Calculated properties

r2SCAN on HSE06 geometries predicts that a vacancy–P defect pair (V$_{C}$–P$_{C}$) in 4H-carborundum (4H polytype, charge 0, spin 1/2, on the hexagonal site of C and the quasi-cubic site of C, about Cs symmetry, nucleus: C with 4 Si at 1.86 to 1.90 Å, 1.9 Å from the atom with the most spin, mean of 2 alike) (remark: this charge is never the stable one; in a test radical the isotropic part was over 25% off the all-electron value) has a carbon-13 contact hyperfine coupling of 5.73 MHz and an anisotropic ¹³C HFC A$_{aniso}$ (A∥ = A$_{iso}$ + 2A_aniso) of 1.63 MHz.